| formula | case | theory | remark | result |
|---|---|---|---|---|
| isolated HfO2(010) slab of 6 cation layers cleaved from the bulk polar orthorhombic Pmn21 phase | indexed on a 3.4 × 5.1 × 3.8 Å cell, with 2 H2O taken up on each face per 26 Å² cell | r2SCAN on r2SCAN+rVV10 geometries | not checked against measurements; sensitive to the arrangement of H | size of the vacuum-level shift from one face to the other 0.01 eV |
| freestanding Hf0.5Zr0.5O2 membrane with (-111) faces and 5 cation layers, derived from the monoclinic P21/c polymorph | Hf and Zr in alternate planes, with 4 × (O replaced by NH) on each face per 44 Å² cell | r2SCAN+rVV10 | not checked against measurements; sensitive to the arrangement of H | size of the vacuum-level shift from one face to the other 0.02 eV; ionisation potential shift relative to the clean slab (measured from the bulk valence band maximum, averaged over the two faces) -2.24 eV |
| free-standing (110)-cut slab of CaF₂-type CeO2 (Fm-3m) containing 8 cation planes | with 2 NH3 taken up on each face per 42 Å² cell | r2SCAN+rVV10 | not checked against measurements; sensitive to the arrangement of H | size of the vacuum-level shift from one face to the other 0.01 eV; ionisation potential shift relative to the clean slab (measured from the bulk valence band maximum, averaged over the two faces) -1.05 eV |